Relaxed structures from a DFT study of an adatom of H on free-standing monolayer WSi2N4

They can include metastable forms and reference structures, such as a clean host or a free molecule. Learned potentials proposed many of the starting structures, and made any amorphous part.

A slab (HN144Si72W36, charge -2, net moment 1 μB), relaxed in r2SCAN+rVV10:
253
Lattice="17.354 0 0 -8.677 15.029 0 0 0 23" pbc="T T F"
N 1.447 0.835 7.027
N 4.338 0.835 7.028
N 7.231 0.835 7.028
N 10.123 0.835 7.028
N 13.015 0.835 7.027
N 15.908 0.84 7.011
N 0 3.341 7.025
N 2.893 3.34 7.028
N 5.785 3.34 7.028
N 8.677 3.34 7.028
N 11.569 3.34 7.028
N 14.461 3.341 7.025
N -1.446 5.845 7.026
N 1.447 5.845 7.027
N 4.339 5.844 7.028
N 7.231 5.845 7.028
N 10.123 5.844 7.028
N 13.015 5.845 7.027
N -2.892 8.349 7.026
N 0 8.349 7.026
N 2.892 8.349 7.027
N 5.785 8.349 7.028
N 8.677 8.349 7.028
N 11.569 8.349 7.027
N -4.338 10.854 7.026
N -1.446 10.854 7.026
N 1.446 10.854 7.026
N 4.338 10.853 7.025
N 7.231 10.854 7.027
N 10.124 10.853 7.026
N -5.783 13.359 7.026
N -2.892 13.359 7.027
N 0 13.359 7.027
N 2.891 13.359 7.025
N 5.78 13.357 7.01
N 8.682 13.357 7.01
Si -0.002 1.669 7.537
Si 2.89 1.669 7.537
Si 5.784 1.67 7.536
Si 8.678 1.669 7.536
Si 11.571 1.669 7.537
Si 14.463 1.669 7.538
Si -1.446 4.174 7.534
Si 1.445 4.174 7.536
Si 4.338 4.174 7.536
Si 7.231 4.175 7.536
Si 10.124 4.174 7.536
Si 13.017 4.174 7.535
Si -2.892 6.679 7.534
Si 0 6.679 7.534
Si 2.892 6.68 7.535
Si 5.785 6.681 7.536
Si 8.677 6.68 7.536
Si 11.57 6.68 7.535
Si -4.339 9.185 7.534
Si -1.446 9.184 7.534
Si 1.447 9.185 7.534
Si 4.339 9.186 7.535
Si 7.231 9.187 7.537
Si 10.123 9.186 7.535
Si -5.786 11.69 7.534
Si -2.893 11.689 7.534
Si 0 11.689 7.534
Si 2.893 11.69 7.534
Si 5.785 11.691 7.537
Si 8.677 11.691 7.537
Si -7.233 14.193 7.537
Si -4.34 14.194 7.535
Si -1.446 14.194 7.535
Si 1.448 14.194 7.535
Si 4.341 14.193 7.538
Si 7.231 14.194 7.507
N 7.23 14.195 9.224
N -0.002 1.671 9.261
N 2.891 1.67 9.264
N 5.784 1.669 9.264
N 8.679 1.671 9.264
N 11.569 1.671 9.264
N 14.465 1.669 9.262
N -1.447 4.176 9.261
N 1.445 4.172 9.263
N 4.34 4.175 9.264
N 7.229 4.176 9.264
N 10.123 4.173 9.264
N 13.017 4.174 9.262
N -2.893 6.678 9.262
N 0.002 6.68 9.262
N 2.891 6.681 9.263
N 5.785 6.678 9.263
N 8.678 6.681 9.264
N 11.568 6.681 9.263
N -4.337 9.185 9.262
N -1.448 9.186 9.262
N 1.446 9.183 9.262
N 4.341 9.186 9.262
N 7.23 9.186 9.264
N 10.122 9.184 9.262
N -5.785 11.69 9.261
N -2.893 11.688 9.262
N 0.002 11.69 9.262
N 2.891 11.69 9.261
N 5.783 11.691 9.261
N 8.68 11.693 9.261
N -7.233 14.19 9.261
N -4.338 14.195 9.262
N -1.448 14.195 9.262
N 1.447 14.193 9.262
N 4.342 14.192 9.262
W 2.887 -0.001 10.513
W 5.783 0 10.512
W 8.679 -0.001 10.512
W 11.575 0 10.513
W -1.446 2.502 10.512
W 1.443 2.5 10.513
W 4.336 2.504 10.513
W 7.231 2.505 10.513
W 10.125 2.504 10.513
W 13.018 2.5 10.513
W -2.892 5.008 10.511
W -0.001 5.008 10.511
W 2.891 5.009 10.512
W 5.784 5.01 10.513
W 8.677 5.01 10.513
W 11.571 5.009 10.512
W -4.339 7.515 10.512
W -1.446 7.514 10.512
W 1.446 7.515 10.512
W 4.339 7.516 10.512
W 7.231 7.517 10.513
W 10.123 7.516 10.512
W -5.786 10.02 10.512
W -2.893 10.02 10.512
W 0.001 10.019 10.511
W 2.893 10.021 10.511
W 5.787 10.025 10.513
W 8.675 10.025 10.513
W -4.34 12.525 10.512
W -1.446 12.524 10.512
W 1.448 12.525 10.511
W 4.341 12.525 10.511
W 10.121 12.526 10.512
W 7.231 12.555 10.508
W 5.812 15.013 10.509
W 8.65 15.014 10.509
N 7.231 14.194 11.702
N -0.009 1.661 11.765
N 2.888 1.669 11.763
N 5.784 1.668 11.762
N 8.679 1.67 11.762
N 11.571 1.669 11.763
N 14.471 1.659 11.764
N -1.447 4.177 11.76
N 1.446 4.173 11.76
N 4.339 4.175 11.762
N 7.229 4.176 11.762
N 10.124 4.173 11.762
N 13.017 4.175 11.76
N -2.893 6.678 11.761
N 0.002 6.68 11.761
N 2.891 6.681 11.761
N 5.784 6.679 11.762
N 8.679 6.681 11.762
N 11.568 6.681 11.761
N -4.337 9.185 11.761
N -1.448 9.186 11.761
N 1.446 9.183 11.761
N 4.34 9.185 11.76
N 7.23 9.189 11.763
N 10.122 9.183 11.76
N -5.785 11.69 11.76
N -2.893 11.688 11.761
N 0.002 11.69 11.761
N 2.89 11.69 11.76
N 5.788 11.701 11.765
N 8.675 11.704 11.765
N -7.245 14.189 11.765
N -4.337 14.195 11.761
N -1.448 14.195 11.761
N 1.446 14.193 11.76
N 4.353 14.191 11.764
Si -0.015 1.65 13.488
Si 14.477 1.65 13.487
Si 2.884 1.665 13.492
Si 5.782 1.668 13.491
Si 8.68 1.668 13.49
Si 11.578 1.665 13.492
Si -1.446 4.168 13.49
Si 1.441 4.17 13.488
Si 4.336 4.173 13.491
Si 7.231 4.175 13.491
Si 10.126 4.173 13.49
Si 13.02 4.17 13.488
Si -2.892 6.678 13.49
Si 0 6.678 13.49
Si 2.892 6.68 13.49
Si 5.785 6.683 13.491
Si 8.677 6.683 13.49
Si 11.57 6.68 13.49
Si -4.34 9.186 13.49
Si -1.446 9.184 13.49
Si 1.448 9.186 13.49
Si 4.34 9.191 13.488
Si 7.231 9.194 13.492
Si 10.121 9.191 13.488
Si -5.79 11.693 13.49
Si -2.894 11.69 13.49
Si 0.002 11.69 13.49
Si 2.898 11.693 13.49
Si 5.795 11.713 13.488
Si 8.667 11.713 13.488
Si -7.256 14.192 13.488
Si -4.345 14.192 13.489
Si -1.446 14.193 13.49
Si 1.453 14.192 13.488
Si 4.364 14.191 13.487
N 1.44 0.832 14
N 4.336 0.835 13.996
N 7.231 0.835 13.996
N 10.125 0.834 13.996
N 13.022 0.831 13.999
N 0 3.336 13.988
N 2.891 3.338 13.996
N 5.784 3.339 13.997
N 8.677 3.34 13.997
N 11.571 3.338 13.996
N 14.461 3.336 13.988
N -1.446 5.843 13.996
N 1.446 5.844 13.996
N 4.339 5.845 13.997
N 7.231 5.845 13.997
N 10.123 5.845 13.996
N 13.015 5.844 13.996
N -2.893 8.349 13.996
N 0 8.349 13.996
N 2.893 8.35 13.996
N 5.785 8.352 13.996
N 8.676 8.352 13.996
N 11.568 8.35 13.996
N -4.34 10.855 13.996
N -1.446 10.855 13.996
N 1.447 10.855 13.996
N 4.342 10.856 13.988
N 7.231 10.862 14
N 10.119 10.856 13.987
N -5.788 13.362 13.988
N -2.893 13.36 13.996
N 0.001 13.36 13.996
N 2.896 13.362 13.988
N 15.908 0.867 14.071
N 5.757 13.343 14.069
N 8.704 13.344 14.071
Si 7.23 14.194 14.502
H 7.229 14.194 15.99

A slab (HN144Si72W36, charge -2, net moment 1 μB), relaxed in r2SCAN+rVV10:
253
Lattice="17.354 0 0 -8.677 15.029 0 0 0 23" pbc="T T F"
N 1.446 0.835 7.026
N 4.338 0.835 7.028
N 7.231 0.835 7.028
N 10.123 0.835 7.028
N 13.015 0.835 7.026
N 15.908 0.84 7.009
N 0 3.341 7.025
N 2.892 3.34 7.028
N 5.785 3.34 7.029
N 8.677 3.34 7.029
N 11.569 3.34 7.028
N 14.461 3.341 7.025
N -1.446 5.845 7.026
N 1.446 5.845 7.027
N 4.339 5.844 7.028
N 7.231 5.844 7.029
N 10.123 5.844 7.028
N 13.015 5.845 7.027
N -2.893 8.35 7.027
N 0 8.349 7.027
N 2.892 8.349 7.027
N 5.785 8.349 7.028
N 8.677 8.349 7.028
N 11.569 8.349 7.027
N -4.338 10.854 7.026
N -1.446 10.854 7.027
N 1.445 10.854 7.026
N 4.338 10.853 7.025
N 7.231 10.854 7.026
N 10.124 10.853 7.025
N -5.784 13.359 7.025
N -2.892 13.359 7.027
N 0 13.359 7.027
N 2.891 13.359 7.025
N 5.78 13.357 7.009
N 8.681 13.357 7.009
Si -0.002 1.668 7.537
Si 2.89 1.669 7.537
Si 5.784 1.669 7.536
Si 8.678 1.669 7.536
Si 11.571 1.669 7.537
Si 14.463 1.668 7.536
Si -1.446 4.173 7.534
Si 1.445 4.173 7.535
Si 4.337 4.174 7.536
Si 7.231 4.175 7.536
Si 10.124 4.174 7.536
Si 13.017 4.173 7.535
Si -2.892 6.679 7.534
Si 0 6.679 7.534
Si 2.892 6.68 7.535
Si 5.785 6.681 7.536
Si 8.677 6.681 7.536
Si 11.569 6.68 7.535
Si -4.339 9.185 7.534
Si -1.446 9.184 7.534
Si 1.446 9.185 7.534
Si 4.339 9.186 7.535
Si 7.231 9.187 7.537
Si 10.123 9.186 7.536
Si -5.786 11.69 7.534
Si -2.893 11.689 7.534
Si 0 11.689 7.534
Si 2.893 11.69 7.534
Si 5.785 11.692 7.537
Si 8.677 11.691 7.537
Si -7.233 14.193 7.537
Si -4.34 14.194 7.536
Si -1.446 14.194 7.535
Si 1.448 14.194 7.535
Si 4.341 14.193 7.536
Si 7.231 14.194 7.506
N 7.231 14.194 9.223
N -0.005 1.669 9.261
N 2.892 1.669 9.263
N 5.784 1.672 9.264
N 8.676 1.669 9.264
N 11.572 1.668 9.264
N 14.465 1.671 9.26
N -1.445 4.175 9.261
N 1.445 4.175 9.262
N 4.337 4.173 9.264
N 7.232 4.174 9.264
N 10.123 4.176 9.264
N 13.014 4.173 9.262
N -2.893 6.681 9.262
N -0.002 6.679 9.262
N 2.894 6.679 9.263
N 5.785 6.682 9.264
N 8.675 6.679 9.264
N 11.571 6.679 9.263
N -4.34 9.183 9.262
N -1.445 9.183 9.262
N 1.446 9.186 9.262
N 4.338 9.185 9.262
N 7.232 9.185 9.263
N 10.122 9.187 9.263
N -5.783 11.688 9.261
N -2.892 11.691 9.262
N -0.002 11.689 9.262
N 2.893 11.688 9.261
N 5.783 11.694 9.261
N 8.677 11.691 9.261
N -7.233 14.193 9.261
N -4.342 14.194 9.263
N -1.445 14.193 9.263
N 1.448 14.196 9.262
N 4.339 14.19 9.26
W 2.886 0 10.513
W 5.783 -0.001 10.512
W 8.679 0 10.512
W 11.575 -0.001 10.513
W 1.442 2.5 10.513
W 4.336 2.503 10.513
W 7.231 2.504 10.513
W 10.125 2.503 10.513
W 13.02 2.5 10.513
W 15.907 2.502 10.511
W -2.892 5.008 10.511
W 0 5.008 10.511
W 2.891 5.009 10.512
W 5.784 5.01 10.513
W 8.677 5.01 10.513
W 11.57 5.008 10.512
W -4.339 7.514 10.512
W -1.447 7.514 10.511
W 1.446 7.515 10.512
W 4.339 7.516 10.512
W 7.231 7.517 10.513
W 10.123 7.516 10.512
W -5.786 10.021 10.511
W -2.893 10.02 10.511
W 0 10.02 10.511
W 2.894 10.02 10.511
W 5.787 10.025 10.513
W 8.674 10.025 10.513
W -4.341 12.524 10.511
W -1.446 12.524 10.512
W 1.448 12.525 10.511
W 4.341 12.526 10.511
W 10.121 12.526 10.511
W 7.231 12.556 10.508
W 5.811 15.014 10.508
W 8.65 15.013 10.508
N 7.231 14.194 11.702
N -0.012 1.659 11.764
N 2.89 1.667 11.763
N 5.784 1.671 11.762
N 8.676 1.669 11.762
N 11.574 1.667 11.763
N 14.472 1.661 11.765
N -1.445 4.175 11.76
N 1.446 4.176 11.76
N 4.336 4.174 11.761
N 7.232 4.174 11.762
N 10.124 4.176 11.762
N 13.014 4.173 11.76
N -2.892 6.681 11.761
N -0.002 6.679 11.761
N 2.893 6.679 11.761
N 5.784 6.682 11.761
N 8.676 6.68 11.762
N 11.571 6.679 11.761
N -4.34 9.184 11.76
N -1.445 9.184 11.76
N 1.446 9.186 11.76
N 4.337 9.184 11.76
N 7.232 9.187 11.763
N 10.123 9.186 11.76
N -5.783 11.688 11.76
N -2.893 11.691 11.76
N -0.001 11.689 11.761
N 2.893 11.688 11.76
N 5.788 11.705 11.764
N 8.672 11.702 11.765
N -7.245 14.192 11.765
N -4.341 14.193 11.76
N -1.445 14.193 11.761
N 1.447 14.196 11.76
N 4.351 14.19 11.765
Si -0.015 1.649 13.488
Si 14.477 1.649 13.489
Si 2.883 1.665 13.492
Si 5.782 1.668 13.49
Si 8.68 1.668 13.49
Si 11.578 1.665 13.492
Si -1.446 4.168 13.49
Si 1.441 4.17 13.488
Si 4.335 4.173 13.49
Si 7.231 4.175 13.49
Si 10.126 4.173 13.49
Si 13.02 4.17 13.488
Si -2.892 6.678 13.49
Si 0 6.677 13.49
Si 2.892 6.68 13.49
Si 5.784 6.683 13.49
Si 8.677 6.683 13.49
Si 11.57 6.68 13.49
Si -4.34 9.186 13.489
Si -1.446 9.184 13.489
Si 1.448 9.186 13.49
Si 4.34 9.191 13.488
Si 7.231 9.195 13.492
Si 10.121 9.191 13.488
Si -5.791 11.693 13.49
Si -2.895 11.69 13.489
Si 0.002 11.69 13.49
Si 2.898 11.693 13.49
Si 5.795 11.713 13.488
Si 8.667 11.713 13.488
Si -7.257 14.191 13.488
Si -4.346 14.192 13.488
Si -1.447 14.193 13.49
Si 1.453 14.192 13.488
Si 4.364 14.191 13.488
N 1.44 0.831 14.001
N 4.336 0.834 13.996
N 7.231 0.835 13.996
N 10.125 0.835 13.996
N 13.022 0.831 14.001
N 0 3.335 13.988
N 2.89 3.338 13.996
N 5.784 3.34 13.996
N 8.677 3.339 13.996
N 11.571 3.338 13.996
N 14.461 3.335 13.988
N -1.446 5.843 13.995
N 1.446 5.843 13.995
N 4.338 5.845 13.995
N 7.231 5.845 13.996
N 10.123 5.845 13.996
N 13.015 5.843 13.995
N -2.893 8.349 13.995
N 0 8.349 13.995
N 2.893 8.35 13.995
N 5.785 8.352 13.996
N 8.676 8.352 13.996
N 11.568 8.35 13.995
N -4.34 10.855 13.995
N -1.447 10.855 13.995
N 1.447 10.855 13.995
N 4.342 10.856 13.988
N 7.231 10.862 14.001
N 10.119 10.857 13.988
N -5.789 13.361 13.988
N -2.894 13.36 13.995
N 0.001 13.36 13.995
N 2.896 13.362 13.988
N 15.908 0.866 14.071
N 5.758 13.343 14.071
N 8.704 13.343 14.07
Si 7.231 14.194 14.503
H 7.232 14.194 15.991

A slab (HN144Si72W36, charge +1), relaxed in HSE06:
253
Lattice="17.3367 0 0 -8.6683 15.014 0 0 0 23" pbc="T T F"
N 1.444 0.833 7.016
N 4.333 0.834 7.017
N 7.224 0.835 7.015
N 10.114 0.835 7.017
N 13.004 0.833 7.016
N 15.892 0.841 6.992
N 0.001 3.338 7.014
N 2.889 3.335 7.017
N 5.779 3.336 7.014
N 8.668 3.336 7.014
N 11.558 3.335 7.017
N 14.447 3.338 7.014
N -1.445 5.84 7.01
N 1.445 5.838 7.014
N 4.335 5.838 7.015
N 7.224 5.839 7.015
N 10.112 5.838 7.015
N 13.002 5.838 7.014
N -2.89 8.341 7.01
N 0 8.341 7.01
N 2.89 8.341 7.014
N 5.78 8.342 7.017
N 8.668 8.342 7.017
N 11.557 8.341 7.014
N -4.333 10.843 7.01
N -1.445 10.843 7.01
N 1.444 10.843 7.01
N 4.333 10.842 7.014
N 7.224 10.844 7.015
N 10.114 10.842 7.014
N -5.777 13.345 7.014
N -2.89 13.347 7.014
N 0 13.347 7.014
N 2.888 13.345 7.014
N 5.773 13.342 6.992
N 8.675 13.342 6.992
Si -0.002 1.669 7.497
Si 2.888 1.667 7.502
Si 5.779 1.669 7.501
Si 8.668 1.669 7.501
Si 11.559 1.667 7.502
Si 14.449 1.669 7.497
Si -1.445 4.173 7.497
Si 1.445 4.171 7.5
Si 4.335 4.17 7.501
Si 7.224 4.171 7.5
Si 10.112 4.17 7.501
Si 13.002 4.171 7.5
Si -2.89 6.674 7.497
Si 0 6.674 7.497
Si 2.89 6.672 7.499
Si 5.78 6.672 7.501
Si 8.668 6.673 7.501
Si 11.557 6.673 7.499
Si -4.334 9.175 7.496
Si -1.445 9.175 7.496
Si 1.444 9.175 7.497
Si 4.334 9.175 7.5
Si 7.224 9.177 7.502
Si 10.113 9.175 7.5
Si -5.777 11.676 7.496
Si -2.889 11.677 7.496
Si -0.001 11.677 7.497
Si 2.888 11.676 7.497
Si 5.777 11.679 7.497
Si 8.67 11.679 7.496
Si -7.224 14.178 7.497
Si -4.334 14.18 7.5
Si -1.445 14.181 7.499
Si 1.444 14.18 7.5
Si 4.335 14.178 7.497
Si 7.224 14.18 7.455
N -0.003 1.674 9.237
N 2.885 1.666 9.241
N 5.778 1.668 9.238
N 8.669 1.668 9.238
N 11.562 1.666 9.241
N 14.451 1.674 9.237
N -1.445 4.177 9.235
N 1.444 4.172 9.239
N 4.334 4.17 9.238
N 7.224 4.171 9.238
N 10.113 4.17 9.238
N 13.003 4.172 9.239
N -2.889 6.676 9.234
N 0 6.676 9.234
N 2.889 6.673 9.236
N 5.779 6.674 9.238
N 8.668 6.674 9.238
N 11.558 6.673 9.236
N -4.332 9.174 9.233
N -1.445 9.175 9.233
N 1.442 9.174 9.234
N 4.333 9.175 9.239
N 7.224 9.18 9.241
N 10.114 9.175 9.238
N -5.773 11.674 9.235
N -2.887 11.676 9.233
N -0.002 11.676 9.234
N 2.883 11.674 9.235
N 5.772 11.677 9.237
N 8.676 11.677 9.237
N -7.22 14.174 9.237
N -4.334 14.179 9.238
N -1.445 14.18 9.236
N 1.444 14.179 9.239
N 4.331 14.174 9.237
N 7.224 14.18 9.183
W 5.78 -0.001 10.475
W 8.666 0 10.475
W -1.445 2.513 10.473
W 1.438 2.506 10.476
W 4.33 2.5 10.477
W 7.223 2.502 10.477
W 10.117 2.5 10.477
W 13.009 2.506 10.476
W -2.889 5.01 10.473
W 0 5.01 10.473
W 2.89 5.006 10.475
W 5.778 5.005 10.477
W 8.669 5.005 10.477
W 11.557 5.006 10.475
W -4.333 7.508 10.474
W -1.445 7.509 10.473
W 1.443 7.508 10.474
W 4.333 7.506 10.475
W 7.224 7.512 10.477
W 10.114 7.506 10.475
W -5.774 10.007 10.473
W -2.888 10.008 10.473
W -0.002 10.008 10.473
W 2.885 10.007 10.473
W 5.773 10.013 10.476
W 8.675 10.013 10.476
W -7.214 12.506 10.472
W -4.33 12.509 10.473
W -1.445 12.51 10.474
W 1.44 12.509 10.473
W 4.325 12.506 10.472
W 7.224 12.535 10.465
W -5.779 15.006 10.476
W 2.89 15.006 10.476
W 5.799 15.002 10.465
W 8.648 15.002 10.465
N 7.224 14.18 11.584
N -0.013 1.665 11.708
N 2.882 1.664 11.713
N 5.778 1.667 11.715
N 8.669 1.667 11.715
N 11.565 1.664 11.713
N 14.461 1.665 11.708
N -1.445 4.178 11.709
N 1.444 4.173 11.709
N 4.333 4.17 11.715
N 7.224 4.171 11.716
N 10.115 4.17 11.715
N 13.003 4.173 11.709
N -2.889 6.676 11.713
N -0.001 6.676 11.713
N 2.889 6.673 11.714
N 5.778 6.675 11.715
N 8.669 6.675 11.715
N 11.558 6.673 11.714
N -4.332 9.175 11.713
N -1.445 9.175 11.714
N 1.442 9.174 11.713
N 4.331 9.175 11.709
N 7.224 9.184 11.713
N 10.116 9.175 11.709
N -5.773 11.674 11.708
N -2.888 11.676 11.713
N -0.002 11.676 11.713
N 2.883 11.674 11.709
N 5.775 11.691 11.708
N 8.672 11.691 11.708
N -7.233 14.17 11.708
N -4.333 14.178 11.709
N -1.445 14.179 11.714
N 1.443 14.178 11.709
N 4.344 14.17 11.708
Si -0.017 1.645 13.45
Si 14.464 1.644 13.449
Si -1.445 4.165 13.449
Si 1.441 4.166 13.449
Si 13.006 4.166 13.449
Si 4.336 9.181 13.448
Si 10.11 9.181 13.448
Si -5.784 11.68 13.449
Si 2.894 11.68 13.449
Si 5.791 11.704 13.449
Si 8.656 11.704 13.449
Si -7.253 14.178 13.449
Si -4.341 14.179 13.448
Si 1.451 14.179 13.449
Si 4.363 14.178 13.449
Si 2.882 1.664 13.453
Si 5.777 1.668 13.453
Si 8.67 1.668 13.453
Si 11.565 1.664 13.453
Si 4.333 4.169 13.453
Si 7.223 4.171 13.454
Si 10.114 4.169 13.453
Si -2.889 6.672 13.451
Si 0 6.672 13.451
Si 2.889 6.673 13.452
Si 5.779 6.675 13.453
Si 8.668 6.675 13.453
Si 11.558 6.673 13.451
Si -4.335 9.176 13.451
Si -1.445 9.175 13.451
Si 1.446 9.176 13.451
Si 7.223 9.184 13.452
Si -2.891 11.678 13.451
Si 0.001 11.678 13.451
Si -1.445 14.18 13.451
N 1.436 0.83 13.936
N 4.33 0.833 13.934
N 7.223 0.834 13.937
N 10.117 0.833 13.934
N 13.011 0.829 13.936
N -0.001 3.327 13.922
N 2.887 3.334 13.934
N 5.778 3.336 13.938
N 8.669 3.336 13.938
N 11.56 3.334 13.934
N 14.448 3.327 13.922
N -1.445 5.836 13.935
N 1.444 5.836 13.934
N 4.334 5.839 13.937
N 7.223 5.84 13.938
N 10.113 5.839 13.937
N 13.003 5.836 13.934
N -2.89 8.341 13.936
N 0 8.341 13.936
N 2.892 8.343 13.934
N 5.78 8.345 13.934
N 8.667 8.345 13.934
N 11.555 8.343 13.934
N -4.337 10.845 13.935
N -1.445 10.844 13.936
N 1.447 10.845 13.935
N 4.342 10.849 13.922
N 10.105 10.849 13.921
N 7.224 10.853 13.936
N -5.788 13.35 13.921
N -2.892 13.347 13.934
N 0.002 13.347 13.934
N 2.898 13.35 13.922
N 15.892 0.844 14.005
N 5.77 13.341 14.004
N 8.677 13.341 14.003
Si 7.223 14.18 14.539
H 7.226 14.182 16.008

A slab (HN144Si72W36, net moment 1 μB), relaxed in HSE06:
253
Lattice="17.3367 0 0 -8.6683 15.014 0 0 0 23" pbc="T T F"
N 1.446 0.834 7.496
N 4.335 0.835 7.501
N 7.224 0.835 7.501
N 10.112 0.835 7.501
N 13.001 0.834 7.496
N 15.892 0.834 7.495
N 0.001 3.338 7.496
N 2.89 3.337 7.5
N 5.779 3.337 7.501
N 8.668 3.337 7.501
N 11.557 3.337 7.5
N 14.446 3.338 7.496
N -1.445 5.841 7.497
N 1.445 5.839 7.501
N 4.334 5.839 7.501
N 7.224 5.839 7.501
N 10.113 5.839 7.501
N 13.002 5.839 7.501
N -2.89 8.342 7.5
N 0 8.342 7.5
N 2.89 8.341 7.501
N 5.779 8.341 7.501
N 8.668 8.341 7.501
N 11.557 8.341 7.501
N -4.334 10.843 7.5
N -1.445 10.844 7.499
N 1.444 10.843 7.5
N 4.334 10.843 7.501
N 7.224 10.843 7.5
N 10.113 10.843 7.501
N -5.778 13.345 7.497
N -2.889 13.346 7.5
N 0 13.346 7.5
N 2.888 13.345 7.497
N 5.778 13.345 7.496
N 8.669 13.345 7.496
Si 0.001 1.669 7.985
Si 2.891 1.669 7.992
Si 5.779 1.669 7.995
Si 8.668 1.669 7.995
Si 11.556 1.669 7.992
Si 14.446 1.669 7.985
Si -1.445 4.173 7.987
Si 1.446 4.172 7.993
Si 4.335 4.171 7.995
Si 7.224 4.171 7.996
Si 10.112 4.171 7.995
Si 13.001 4.172 7.992
Si -2.89 6.674 7.993
Si 0 6.674 7.993
Si 2.89 6.673 7.995
Si 5.779 6.673 7.996
Si 8.668 6.673 7.996
Si 11.557 6.673 7.995
Si -4.334 9.175 7.995
Si -1.445 9.176 7.994
Si 1.445 9.175 7.995
Si 4.334 9.175 7.995
Si 7.224 9.174 7.996
Si 10.113 9.175 7.995
Si -5.778 11.677 7.993
Si -2.889 11.677 7.994
Si 0 11.678 7.994
Si 2.888 11.677 7.993
Si 5.779 11.676 7.992
Si 8.668 11.676 7.992
Si -7.222 14.179 7.987
Si -4.333 14.18 7.993
Si -1.445 14.18 7.995
Si 1.443 14.18 7.993
Si 4.332 14.179 7.987
Si 7.224 14.179 7.985
N 0 1.67 9.72
N 2.89 1.669 9.728
N 5.78 1.67 9.729
N 8.667 1.669 9.729
N 11.559 1.669 9.727
N 14.446 1.672 9.72
N -1.444 4.171 9.721
N 1.447 4.171 9.728
N 4.332 4.171 9.729
N 7.224 4.169 9.729
N 10.114 4.172 9.729
N 12.999 4.17 9.728
N -2.889 6.675 9.727
N -0.001 6.673 9.727
N 2.891 6.671 9.729
N 5.78 6.674 9.729
N 8.666 6.673 9.729
N 11.558 6.671 9.729
N -4.336 9.175 9.728
N -1.444 9.174 9.727
N 1.446 9.176 9.728
N 4.333 9.175 9.729
N 7.224 9.174 9.729
N 10.113 9.176 9.729
N -5.778 11.676 9.727
N -2.889 11.679 9.727
N -0.002 11.678 9.727
N 2.89 11.676 9.727
N 5.782 11.678 9.727
N 8.664 11.677 9.727
N -7.22 14.18 9.722
N -4.336 14.181 9.727
N -1.444 14.179 9.728
N 1.445 14.182 9.727
N 4.33 14.179 9.722
N 7.224 14.175 9.72
W 2.891 0 10.965
W 5.779 0 10.968
W 8.668 0 10.968
W 11.556 0 10.965
W -1.445 2.507 10.952
W 1.446 2.503 10.967
W 4.335 2.503 10.969
W 7.224 2.503 10.969
W 10.112 2.503 10.969
W 13.001 2.503 10.966
W -2.89 5.006 10.965
W 0 5.006 10.965
W 2.89 5.005 10.969
W 5.779 5.005 10.969
W 8.668 5.005 10.969
W 11.557 5.006 10.969
W -4.335 7.508 10.968
W -1.445 7.508 10.967
W 1.445 7.508 10.968
W 4.334 7.507 10.969
W 7.224 7.507 10.969
W 10.113 7.507 10.969
W -5.779 10.009 10.968
W -2.889 10.009 10.967
W 0 10.009 10.967
W 2.889 10.009 10.968
W 5.779 10.009 10.969
W 8.669 10.009 10.969
W -7.223 12.51 10.965
W -4.334 12.512 10.967
W -1.445 12.512 10.967
W 1.444 12.512 10.967
W 4.334 12.51 10.965
W 7.223 12.51 10.966
W -8.665 15.012 10.952
W 5.775 15.012 10.952
N -0.023 1.656 12.201
N 2.889 1.665 12.21
N 5.78 1.669 12.209
N 8.667 1.668 12.209
N 11.56 1.665 12.21
N 14.469 1.658 12.201
N -1.444 4.165 12.203
N 1.443 4.172 12.209
N 4.332 4.171 12.21
N 7.224 4.169 12.21
N 10.115 4.172 12.21
N 13.003 4.171 12.21
N -2.888 6.674 12.207
N -0.002 6.672 12.208
N 2.889 6.671 12.209
N 5.78 6.674 12.21
N 8.667 6.673 12.21
N 11.559 6.671 12.209
N -4.336 9.176 12.208
N -1.444 9.174 12.208
N 1.446 9.177 12.208
N 4.332 9.176 12.209
N 7.224 9.174 12.21
N 10.114 9.177 12.209
N -5.779 11.677 12.207
N -2.889 11.679 12.208
N -0.002 11.678 12.208
N 2.891 11.677 12.207
N 5.779 11.681 12.21
N 8.667 11.68 12.21
N -7.226 14.183 12.202
N -4.337 14.181 12.208
N -1.444 14.178 12.208
N 1.447 14.182 12.208
N 4.336 14.182 12.202
N 7.224 14.202 12.2
Si 0.075 1.711 13.889
Si 2.909 1.673 13.937
Si 5.783 1.669 13.939
Si 8.664 1.669 13.939
Si 11.538 1.673 13.937
Si 14.372 1.711 13.889
Si -1.445 4.183 13.925
Si 1.458 4.186 13.937
Si 4.34 4.174 13.94
Si 7.224 4.172 13.941
Si 10.107 4.174 13.94
Si 12.989 4.185 13.937
Si -2.891 6.678 13.937
Si 0.001 6.678 13.937
Si 2.892 6.677 13.94
Si 5.78 6.672 13.941
Si 8.667 6.672 13.941
Si 11.555 6.677 13.94
Si -4.333 9.176 13.939
Si -1.445 9.177 13.938
Si 1.444 9.176 13.939
Si 4.332 9.171 13.94
Si 7.224 9.169 13.94
Si 10.115 9.171 13.94
Si -5.775 11.674 13.937
Si -2.888 11.677 13.938
Si -0.001 11.677 13.938
Si 2.885 11.674 13.937
Si 5.773 11.658 13.937
Si 8.674 11.658 13.937
Si 7.224 14.093 13.889
Si -7.213 14.174 13.925
Si -4.329 14.178 13.937
Si -1.445 14.179 13.939
Si 1.44 14.178 13.937
Si 4.324 14.174 13.924
N 1.448 0.834 14.438
N 4.338 0.832 14.44
N 7.224 0.833 14.439
N 10.109 0.833 14.44
N 12.999 0.834 14.438
N 0.002 3.339 14.439
N 2.891 3.337 14.44
N 5.78 3.336 14.439
N 8.668 3.336 14.439
N 11.556 3.337 14.44
N 14.445 3.339 14.439
N -1.445 5.838 14.436
N 1.445 5.843 14.44
N 4.334 5.84 14.439
N 7.224 5.839 14.439
N 10.113 5.84 14.439
N 13.002 5.843 14.44
N -2.889 8.342 14.437
N -0.001 8.342 14.437
N 2.888 8.342 14.439
N 5.778 8.341 14.439
N 8.669 8.341 14.439
N 11.559 8.342 14.439
N -4.333 10.844 14.437
N -1.445 10.843 14.437
N 1.444 10.844 14.437
N 4.331 10.841 14.44
N 7.223 10.841 14.44
N 10.117 10.841 14.44
N -5.78 13.346 14.436
N -2.889 13.345 14.437
N 0 13.345 14.437
N 2.89 13.346 14.436
N 5.777 13.343 14.438
N 8.67 13.343 14.439
N 15.892 0.833 14.481
H 15.892 0.832 15.505
